wurtzite GaN (P63mc), B on Ga's site next to Be on Ga's site, net spin 1 μB at charge 0 and 0 μB at charge -1; HSE06 + one-dimensional multiphonon theory (remark: the pair isn't bound at some charges; the carrier changes its orbital on the way; from an extrapolated curve; other routes probably dominate; such values missed their lab check badly, and real capture can be far faster); direct nonradiative multiphonon hole capture cross section at T = 300 K, initial charge state -1 5.5e-15 cm²; direct nonradiative multiphonon hole capture cross section at T = 150 K, initial charge state -1 1.1e-14 cm²; direct nonradiative multiphonon hole capture cross section at T = 450 K, initial charge state -1 3.6e-15 cm²; hole capture coefficient Cp at 300 K by direct multiphonon capture, initial charge state -1 5.6e-08 cm³/s; activation energy of the hole capture cross section near 300 K for charge state -1 -0.03 eV